At the TPSS level, TiS (#194) shows a density of states within about 0.4 eV of the Fermi level of 0.596 states/eV per atom.
At the HSE06 level, a neutral Nb-on-Ta antisite defect in ordered Ta0.5Nb1.5C (#31) (24-atom host supercell) shows a density of states within about 0.4 eV of the Fermi level of 0.209 states/eV per atom.
At the HISS level, TaW5Mo2 (#55) shows a density of states within about 0.4 eV of the Fermi level of 0.290 states/eV per atom.
At the r2SCAN level, V5Cr (#194) shows a density of states within about 0.4 eV of the Fermi level of 0.629 states/eV per atom.